Computed values

Calculations on a full inhibitor layer of dichlorodimethylsilane (bound by SiMe2Cl2 → SiC2H6Cl* + Cl*) on bare copper(111) (1.48 nm² slab cell, inhibitor loading 2.0 molecules/nm²) with r2SCAN+rVV10 (remark: this method missed its lab check on layers' densities and losses; this layer may not form) yield an average reaction energy per molecule of -1.33 eV.